Calculated properties

A surface Ir atom (bonded to 9 Ir, and to C of the adsorbate; 0.1 Å above the adsorbate-free surface's top heavy atom) beside intact adsorbed CH3 on pristine iridium (111) substrate (adsorbate coverage of 0.98 per nm²) was studied in PBEsol ΔSCF on r²SCAN+rVV10 geometries, where its Ir 4f7/2 core-level binding energy (CLBE, Fermi-level reference, aligned to one measured peak) equals 60.49 eV and its Ir 4f7/2 chemical shift referenced to the substrate's own Ir 4f7/2 line equals -0.31 eV.